Calculated properties

## Ga$_6$N$_3$As$_2$Sb (space group No. 8)
SOGGA results
remark: doubtful: it includes the strain energy of another functional's geometry
formation enthalpy: -0.1 eV/atom

## Pt$_3$MoSi$_5$ (space group No. 156)
OFR2 results
remark: doubtful: it includes the strain energy of another functional's geometry
formation enthalpy: -0.3 eV/atom

## In$_4$AuLiCa$_2$ (space group No. 38)
AM05 results
remark: doubtful: it includes the strain energy of another functional's geometry
formation enthalpy: -0.5 eV/atom

## CdAt2 (space group I-42d)
PBEsol results
formation enthalpy: -0.6 eV/atom

## ZrO$_2$ (space group No. 12)
LDA results
remark: doubtful: it includes the strain energy of another functional's geometry
formation enthalpy: -3.8 eV/atom
measured: ZrO2 (baddeleyite, P21/c): formation enthalpy -1100.6 kJ/mol (298 K)

## SrCaBi4O8 (space group Cm)
r2SCAN+D3(BJ) results
formation enthalpy: -1.9 eV/atom

## GeSiO$_4$ (space group No. 9)
r2SCAN results
formation enthalpy: -2.4 eV/atom

## V$_3$Mn$_5$ (space group No. 65)
r2SCAN results
remark: doubtful
formation enthalpy: -0.2 eV/atom

## Pt$_5$Co$_4$ (space group No. 139)
r2SCAN results
formation enthalpy: -0.1 eV/atom

## C$_3$H$_5$NTe$_2$ (space group No. 2)
HSE06+D3(BJ) results
formation enthalpy: 0.1 eV/atom

## Cu3AsS4 (space group I-42m)
LDA results
remark: doubtful: it includes the strain energy of another functional's geometry
formation enthalpy: -0.3 eV/atom
measured: Cu3AsS4 (phase not stated): formation enthalpy -172.2 kJ/mol (298 K, EMF)

## Bi$_2$CdK$_2$Rb$_2$ (space group No. 166)
SevenNet-l3i5 (machine-learned potential) results
formation enthalpy: -0.4 eV/atom